Calculated properties

strontium bismuth oxide (Sr2Bi2O7) [#74], electrons as charge carriers; r²SCAN + SOC (remark: The undoped crystal's own electrons and holes change the coefficient by 10 μV/K or more up to 10¹⁸ per cm³ at 900 K, and the second set's often at heavier doping and lower temperature too. Those values hang on the gap, and on giving electrons and holes the same relaxation time. r2SCAN usually makes a gap too narrow. HSE06 gives these bands a gap of 1.71 eV); thermoelectric power at 300 K and a carrier density of 1e+18 cm⁻³: -343 uV/K; thermoelectric power at 300 K and a carrier density of 1e+19 cm⁻³: -160 uV/K; thermoelectric power at 300 K and a carrier density of 1e+20 cm⁻³: -46 uV/K